Task: estimate the r2SCAN on HSE06 geometries result for P on Si's site next to interstitial O in 4H-SiC [P63mc] (4H polytype, charge 0, spin 1/2, on the hexagonal site of Si, about Cs symmetry, nucleus: C with 1 P at 1.81 Å and 3 Si at 1.90 Å, 1.81 Å from the atom with the most spin, mean of 2 alike) (remark: this charge is never the stable one; in a test radical the isotropic part was over 25% off the all-electron value).
Answer: isotropic ¹³C hyperfine coupling constant 60.7 MHz and b(¹³C) (where A∥ = a + 2b) 3.35 MHz